We ran DD-RSH-CAM on Re_As in monoclinic As2Se3 (P21/c, No. 14) (4e Wyckoff site, 3 Se neighbours, mean distance 2.43 Å) and found that its distance from the Re atom to its nearest neighbour, Se (charge +2) is 2.29 Å, its displacement of the Re atom from the lattice site (charge +2) is 0.56 Å, its distance from the Re atom to its nearest neighbour, Se (charge +1) is 2.38 Å, its displacement of the Re atom from the lattice site (charge +1) is 0.55 Å, its distance from the Re atom to its nearest neighbour, Se (charge 0) is 2.45 Å and its displacement of the Re atom from the lattice site (charge 0) is 0.72 Å.